Simulation summary

Pd₃Be (Cmcm) / r2SCAN+SOC + Boltzmann transport (remark: the same calculation in r2SCAN missed its lab check) / phonon-limited resistivity at 673 K (along a) 9.31 μΩ cm / phonon-limited resistivity at 673 K (along b) 14.3 μΩ cm / phonon-limited resistivity at 673 K (along c) 19.3 μΩ cm / phonon-limited resistivity at 673 K (averaged over directions) 13.1 μΩ cm